Simulation summary

At the r²SCAN level, NaLi5Mg2V8B18F2 (space group P3m1, #156) shows a volume per atom of 10.0 Å^3/atom.

According to r²SCAN, Y2Fe3Si5 (space group P4/mnc, #128) has a volume per atom of 14.6 Å^3/atom.

According to r²SCAN, Rh2IrIn3 (space group Immm) has a volume per atom of 16.6 Å^3/atom.

At the r²SCAN level, Zr3Sn2C2 (space group R-3m, #166) shows a volume per atom of 17.7 Å^3/atom.